Within r²SCAN, Sc₆P₅Se (C2/m, no. 12) is found to have a lightness (L*) of 69, an a* coordinate in CIELAB color space of -2, a CIELAB b* of 1 and a C* (CIELAB color) of 2. Within r²SCAN, Y₃Au₂Al₄ (C2/m, no. 12) is found to have a lightness (L*) of 76, an a* coordinate in CIELAB color space of 4, a CIELAB b* of 4 and a C* (CIELAB color) of 6. Within r²SCAN, LaSnSi (Cmcm) is found to have a lightness (L*) of 77, an a* coordinate in CIELAB color space of 1, a CIELAB b* of 5 and a C* (CIELAB color) of 5. Within r²SCAN, Hf₃S₄ (Cmmm, no. 65) is found to have a lightness (L*) of 83, an a* coordinate in CIELAB color space of -4, a CIELAB b* of 28 and a C* (CIELAB color) of 29. Mg₇Pd₂In₂ (Immm, no. 71) was studied in r²SCAN, where its lightness (L*) equals 86, its a* coordinate in CIELAB color space equals -3, its CIELAB b* equals -6 and its C* (CIELAB color) equals 6. Hf2V2GeSi (P4mm) was studied in r²SCAN, where its lightness (L*) equals 79, its a* coordinate in CIELAB color space equals 0.00, its CIELAB b* equals 2 and its C* (CIELAB color) equals 2. Mg₂Ni₂In (Immm, no. 71) was studied in r²SCAN, where its lightness (L*) equals 78, its a* coordinate in CIELAB color space equals 2, its CIELAB b* equals 5 and its C* (CIELAB color) equals 5. Pt3Ag2Au (P-3m1) was studied in r²SCAN, where its lightness (L*) equals 82, its a* coordinate in CIELAB color space equals 1, its CIELAB b* equals 5 and its C* (CIELAB color) equals 5. CaEu₂Cu₂O₆ (C2/c, no. 15) was studied in r2SCAN+U, where its lightness (L*) equals 44, its a* coordinate in CIELAB color space equals 1, its CIELAB b* equals -6 and its C* (CIELAB color) equals 6. EuMg₂H₆ (P4/mmm, no. 123) was studied in r²SCAN, where its lightness (L*) equals 44, its a* coordinate in CIELAB color space equals 0.00, its CIELAB b* equals 6 and its C* (CIELAB color) equals 6. Ca6O5F (C2/m) was studied in r²SCAN, where its lightness (L*) equals 11, its a* coordinate in CIELAB color space equals 31, its CIELAB b* equals -12 and its C* (CIELAB color) equals 33. CaZrNbIr₂ (I4̄m2, no. 119) was studied in r²SCAN, where its lightness (L*) equals 69, its a* coordinate in CIELAB color space equals 2, its CIELAB b* equals -2 and its C* (CIELAB color) equals 3.